Simulation summary

| formula | space group | system | measured | theory | remark | theoretical smallest valence-to-conduction band gap at the same k-point [eV] |
|---|---|---|---|---|---|---|
| rhombohedral KNbO$_3$ | No. 160 | biaxial ε$_∥$ = +1%, (0001) plane | - | TASK | - | 4.197 |
| Ag$_3$HfF$_7$ | No. 8 | - | - | optB86b-vdW | - | 1.576 |
| CuAlF$_4$ | No. 82 | - | - | HSE06 hybrid DFT | doubtful: it relaxed to a cell whose proportions differ from the given one's by over 8% | 3.177 |
| CdIn$_2$S$_4$ | No. 121 | strained +1.5% in shear between [001] and [100] | unstrained CdIn2S4 (Fd-3m): smallest direct gap 2.62 eV (300 K, absorption) | PBE0+SOC | - | 2.998 |
| GaOCl | No. 11 | - | - | DD-PBE0 | - | 5.276 |
| MgHg$_2$Zn$_3$Te$_6$ | No. 156 | - | - | r2SCAN meta-GGA | - | 0.732 |
| RbHS | No. 63 | biaxial ε$_∥$ = +1%, (001) plane | - | RS-DDH | - | 5.683 |
| CoAsS$_4$ | No. 12 | - | - | HSEsol | - | 1.091 |
| InAlN$_2$ | No. 8 | - | Al0.5In0.5N (alloy, wurtzite, P63mc): optical gap 2.56 eV (film, sputtered on sapphire, degenerate n-type 10^20-10^21 cm-3, Burstein-Moss shifted) | r2SCAN meta-GGA | - | 1.638 |
| MgBe$_4$S$_2$Se$_3$ | No. 160 | - | - | DD-r2SCANH | - | 5.314 |
| LuGaSe$_2$ | No. 166 | - | - | HSE06 hybrid DFT | - | 1.894 |
| AlAs | Pa-3 | on the lattice of GaAs | unstrained AlAs (cubic, F-43m): smallest direct gap 2.95 eV | M06-SX | - | 1.166 |